Computed values

formula; space group; case; functional; magnetization M [Bohr magnetons per atom]
orthorhombic TiV; Cmmm; using the TiNb cell parameters; GGA-PBEsol; 0.05